Calculated properties

## R-3m NaInS2(10-11) on C2/c SrSiO3(11-1)
r2SCAN+rVV10 with HSE06 band edges results
valence offset (film less substrate): 2.49 eV
conduction offset (film less substrate): -1.16 eV

## cubic ZnSe(100)/cubic SrO(100) heterojunction, coincidence cell 2
r2SCAN+rVV10 with HSE06 band edges results
valence offset (film less substrate): 0.485 eV
conduction offset (film less substrate): -1.95 eV

## tetragonal LiOH(001)/tetragonal WO3(001) heterojunction
r2SCAN+rVV10 with HSE06 band edges results
valence offset (film less substrate): 0.932 eV
conduction offset (film less substrate): 5.45 eV

## antifluorite K2Te(111)/cubic RbBr(100) heterojunction
r2SCAN+rVV10 with HSE06 band edges results
valence offset (film less substrate): 2.25 eV
conduction offset (film less substrate): -0.333 eV

## cubic ZnGa2O4(111)/rhombohedral CuInO2(01-12) heterojunction
r2SCAN+rVV10 with HSE06 band edges results
valence offset (film less substrate): -2.20 eV
conduction offset (film less substrate): 0.533 eV

## tetragonal CaO2(001)/cubic Si(111) heterojunction, coincidence cell 3
r2SCAN+rVV10 with HSE06 band edges results
valence offset (film less substrate): -1.06 eV
conduction offset (film less substrate): 2.94 eV

## cubic AlP(110)/cubic Rb2S(110) heterojunction, coincidence cell 2
r2SCAN+rVV10 with HSE06 band edges results
valence offset (film less substrate): 0.279 eV
conduction offset (film less substrate): -0.416 eV

## monoclinic MnPS3(001)/hexagonal PbI2(0001) [4H polytype] heterojunction
r2SCAN+rVV10 with HSE06 band edges results
valence offset (film less substrate): -0.234 eV
conduction offset (film less substrate): 0.554 eV

## double perovskite Ca3WO6(001)/monoclinic AlNbO4(001) heterojunction
r2SCAN+rVV10 with HSE06 band edges results
valence offset (film less substrate): 0.514 eV
conduction offset (film less substrate): 0.0179 eV

## rhombohedral Ba2NF(10-14)/monoclinic Ga2Se3(010) heterojunction
r2SCAN+rVV10 with HSE06 band edges results
valence offset (film less substrate): 0.323 eV
conduction offset (film less substrate): 0.106 eV

## cubic HfPdSn(110)/tetragonal Si3Ge(112) [diamond structure (110)] heterojunction
r2SCAN+rVV10 with HSE06 band edges results
valence offset (film less substrate): 0.0173 eV
conduction offset (film less substrate): -0.227 eV

## scheelite CaWO4(001)/cubic Si(110) heterojunction, coincidence cell 3
r2SCAN+rVV10 with HSE06 band edges results
valence offset (film less substrate): -3.91 eV
conduction offset (film less substrate): 0.554 eV

## cubic NbRuSb(100)/tetragonal BaTiO3(100) heterojunction
r2SCAN+rVV10 with HSE06 band edges results
valence offset (film less substrate): 2.71 eV
conduction offset (film less substrate): 0.423 eV

## tetragonal NaMgAs(001)/trigonal HfS2(0001) heterojunction
r2SCAN+rVV10 with HSE06 band edges results
valence offset (film less substrate): 1.44 eV
conduction offset (film less substrate): 1.35 eV

## cubic PbS(110)/cubic BaSnO3(110) heterojunction, coincidence cell 2
r2SCAN+rVV10 with HSE06 band edges results
valence offset (film less substrate): 3.38 eV
conduction offset (film less substrate): 1.24 eV

## orthorhombic Ba2ZnSb2(110)/rhombohedral RbSmO2(10-14) heterojunction
r2SCAN+rVV10 with HSE06 band edges results
remark: 4f levels left out
valence offset (film less substrate): 2.79 eV
conduction offset (film less substrate): -1.48 eV

## rhombohedral TiNb3O6(10-11)/cubic AgCl(110) heterojunction
r2SCAN+rVV10 with HSE06 band edges results
valence offset (film less substrate): 0.982 eV
conduction offset (film less substrate): -0.0289 eV

## trigonal SrZn2P2(10-11)/tetragonal CuGaS2(101) heterojunction
r2SCAN+rVV10 with HSE06 band edges results
valence offset (film less substrate): 1.18 eV
conduction offset (film less substrate): 0.441 eV

## rhombohedral MoS2(0001)/tetragonal GeO2(110) heterojunction
r2SCAN+rVV10 with HSE06 band edges results
valence offset (film less substrate): 3.42 eV
conduction offset (film less substrate): 1.08 eV

## rhombohedral Ge4As2Te7(0001)/cubic Rb2TeCl6(111) heterojunction
r2SCAN+rVV10 with HSE06 band edges results
valence offset (film less substrate): 2.18 eV
conduction offset (film less substrate): -0.732 eV

## hexagonal CdS(0001)A/rhombohedral Sb2Te2Se(0001) heterojunction
r2SCAN+rVV10 with HSE06 band edges results
valence offset (film less substrate): -0.839 eV
conduction offset (film less substrate): 1.15 eV

## trigonal ZrSe2(0001)/rhombohedral RbLuS2(0001) heterojunction
r2SCAN+rVV10 with HSE06 band edges results
valence offset (film less substrate): -0.718 eV
conduction offset (film less substrate): -3.11 eV

## TiSi2-type RuAl2(001)/trigonal La2O3(0001) heterojunction
r2SCAN+rVV10 with HSE06 band edges results
valence offset (film less substrate): 3.55 eV
conduction offset (film less substrate): -1.14 eV

## P4/nmm SrHBr(001) on Pnnm RuAs2(101)
r2SCAN+rVV10 with HSE06 band edges results
valence offset (film less substrate): -2.13 eV
conduction offset (film less substrate): 1.65 eV

## cubic Na2Se(111)/rhombohedral CdCN2(11-20) heterojunction
r2SCAN+rVV10 with HSE06 band edges results
valence offset (film less substrate): 0.153 eV
conduction offset (film less substrate): -0.497 eV

## cubic CuI(110)/hexagonal MoTe2(0001) heterojunction
r2SCAN+rVV10 with HSE06 band edges results
valence offset (film less substrate): -0.469 eV
conduction offset (film less substrate): 0.878 eV

## Cmc21 HfGeTe4(010) on Pm-3m SrTiO3(110)
r2SCAN+rVV10 with HSE06 band edges results
valence offset (film less substrate): 2.32 eV
conduction offset (film less substrate): -0.364 eV

## P-43m Cu3NbSe4(110) on I-42d CuInSe2(110)
r2SCAN+rVV10 with HSE06 band edges results
valence offset (film less substrate): 0.0539 eV
conduction offset (film less substrate): 1.46 eV

## F-43m ErNiSb(110) on P3121 Te(10-10)
r2SCAN+rVV10 with HSE06 band edges results
remark: 4f levels left out
valence offset (film less substrate): 0.266 eV
conduction offset (film less substrate): 0.251 eV

## P-4m2 AlInP2(100) [zincblende (110)] on Fd-3m Ge(110)
r2SCAN+rVV10 with HSE06 band edges results
valence offset (film less substrate): -1.37 eV
conduction offset (film less substrate): 0.149 eV

## rhombohedral Ga2O3(10-11)/orthorhombic SrCaGe(100) heterojunction
r2SCAN+rVV10 with HSE06 band edges results
valence offset (film less substrate): -3.87 eV
conduction offset (film less substrate): -0.0911 eV

## rhombohedral RbLuO2(0001)/tetragonal CuInSe2(101) heterojunction
r2SCAN+rVV10 with HSE06 band edges results
valence offset (film less substrate): 0.0646 eV
conduction offset (film less substrate): 4.49 eV